First-principles data

| formula | system | functional | remark | relaxation volume (charge -1, Fermi level at the valence band top) [Å³] | relaxation volume (charge -1, Fermi level at the conduction band bottom) [Å³] | slope of the formation energy with tensile biaxial strain in the (001) plane (charge -1, Fermi level at the valence band top) [meV/%] | slope of the formation energy with tensile strain under uniaxial stress along [100] (charge -1, Fermi level at the valence band top) [meV/%] |
|---|---|---|---|---|---|---|---|
| monoclinic gallium oxide | Ca(Ga), in its lowest form at each charge | r²SCAN | not checked against measurements | 12.7 | 5.5 | -226 | -49 |